Calculations on TaOsP (Pnma, No. 62) with r²SCAN yield a mass per unit volume of 15.64 g/cc, an average nearest-neighbor distance of 2.444 Å, a unit cell dimension a of 6.338 Å, a unit cell dimension b of 3.765 Å, a unit cell dimension c of 7.155 Å and an Os-site bond length averaged over the 4 nearest neighbours of 2.387 Å. With r²SCAN, we obtain for Sc2Ta2BC2 (P1) a mass per unit volume of 8.226 g/cc, an average nearest-neighbor distance of 2.191 Å, a unit cell dimension a of 5.671 Å, a unit cell dimension b of 6.500 Å, a unit cell dimension c of 6.511 Å and a Ta-site bond length averaged over the 4 nearest neighbours of 2.172 Å. With GGA-PBEsol, we obtain for Ir7Sn (Fm-3m, No. 225) a mass per unit volume of 20.84 g/cc, an average nearest-neighbor distance of 2.742 Å, a unit cell dimension a of 7.757 Å and an Ir-site bond length averaged over the 12 nearest neighbours of 2.742 Å. With GGA-PBEsol, we obtain for NaScTe2 (R-3m, No. 166) a mass per unit volume of 4.797 g/cc, an average nearest-neighbor distance of 2.979 Å, a unit cell dimension a of 4.167 Å, a unit cell dimension c of 22.32 Å and a Na-site bond length averaged over the 6 nearest neighbours of 3.180 Å.